First-principles data

Compound, Method, Remark, Result
the reaction SiOH* → OH* + Si* on Mo/Si-terminated tetragonal MoSi2(110), harmonic transition-state theory on RPBE//rev-vdW-DF2, "the barrier may be too low, as DFT didn't follow the whole path", log10 of the forward rate constant in s⁻¹ at 200 °C 2.8; log10 of the forward rate constant in s⁻¹ at 300 °C 4.5; log10 of the forward rate constant in s⁻¹ at 400 °C 5.7; base-10 logarithm of the per-site reverse rate constant in s⁻¹ at 300 °C and unit coverages 7.4
the reaction AlClI2* → AlI2* + Cl* on Al/Sc-terminated Al3Sc(111), harmonic transition-state theory on optB88-vdW//rev-vdW-DF2, the same calculation in rev-vdW-DF2 missed its lab check on barriers, log10 of the forward rate constant in s⁻¹ at 200 °C 9.7; log10 of the forward rate constant in s⁻¹ at 300 °C 10.2; log10 of the forward rate constant in s⁻¹ at 400 °C 10.6; base-10 logarithm of the per-site reverse rate constant in s⁻¹ at 300 °C and unit coverages 10.2; base-10 logarithm of the reactive sticking coefficient at 300 °C 0.0
"SiH3OC(CH3)(CHC(CH3)(O))_ad → SiH2OC(CH3)(CHC(CH3)(O))_ad + H_ad on RuSi(110) (CsCl prototype, Ru/Si termination)", harmonic transition-state theory on r²SCAN+rVV10//rev-vdW-DF2, "the same calculation in rev-vdW-DF2 missed its lab check on barriers; a lower, chelated state may have been missed; it probably has a faster way to split", log10 of the forward rate constant in s⁻¹ at 200 °C 10.8; log10 of the forward rate constant in s⁻¹ at 300 °C 11.3; log10 of the forward rate constant in s⁻¹ at 400 °C 11.7
surface reaction CHCCHCCCH(ads) + O(ads) → CHCCCHCC(ads) + OH(ads) on Ru(10-11), harmonic transition-state theory on rev-vdW-DF2, this method missed its lab check on barriers, log10 of the forward rate constant in site⁻¹ s⁻¹ at 200 °C and unit coverages -2.8; log10 of the forward rate constant in site⁻¹ s⁻¹ at 300 °C and unit coverages 0.0; log10 of the forward rate constant in site⁻¹ s⁻¹ at 400 °C and unit coverages 2.0; base-10 logarithm of the per-site reverse rate constant in s⁻¹ at 300 °C and unit coverages 3.9
the reaction CH3CCH2* → CH2CCH2* + H* on Ni/Si-terminated NiSi(111), harmonic transition-state theory on optB88-vdW//rev-vdW-DF2, the same calculation in rev-vdW-DF2 missed its lab check on barriers, log10 of the forward rate constant in s⁻¹ at 200 °C -2.4; log10 of the forward rate constant in s⁻¹ at 300 °C 0.3; log10 of the forward rate constant in s⁻¹ at 400 °C 2.2; base-10 logarithm of the per-site reverse rate constant in s⁻¹ at 300 °C and unit coverages 2.0
cyclo[CH(SiH3)CHCHCHCH]* → Cp(ads) + SiH3* on the Si-terminated (10-12) surface of TaSi2, harmonic transition-state theory on optB88-vdW//rev-vdW-DF2, "the same calculation in rev-vdW-DF2 missed its lab check on barriers; an adsorbed state has a lower form, perhaps behind a barrier", log10 of the forward rate constant in s⁻¹ at 200 °C 9.0; log10 of the forward rate constant in s⁻¹ at 300 °C 9.7; log10 of the forward rate constant in s⁻¹ at 400 °C 10.2
Ti(NH3)Cl(ads) → Ti(NH3)(ads) + Cl(ads) on TiN(100) with mixed N/Ti termination, harmonic transition-state theory on r²SCAN+rVV10//rev-vdW-DF2, the same calculation in rev-vdW-DF2 missed its lab check on barriers, log10 of the forward rate constant in s⁻¹ at 200 °C -0.5; log10 of the forward rate constant in s⁻¹ at 300 °C 2.0; log10 of the forward rate constant in s⁻¹ at 400 °C 3.8
dissociation of adsorbed cyclo[CH(CH3)CH2CH2CH2CH2] into cyclo[C(CH3)CH2CH2CH2CH2]* and H* on Ir(111), harmonic transition-state theory on rev-vdW-DF2, this method missed its lab check on barriers, log10 of the forward rate constant in s⁻¹ at 200 °C 4.8; log10 of the forward rate constant in s⁻¹ at 300 °C 6.2; log10 of the forward rate constant in s⁻¹ at 400 °C 7.1; base-10 logarithm of the per-site reverse rate constant in s⁻¹ at 300 °C and unit coverages 6.4; base-10 logarithm of the reactive sticking coefficient at 300 °C -3.6